[RPBE] SnH4(ads) on clean Cu(111), coverage 1.14 per nm², reacted: split into SnH2 (on Cu) and 2 × H (on Cu), 2 Sn-H bonds opened: shortest bond length between an Sn atom of the adsorbate and an Cu atom of the surface = 2.67 Å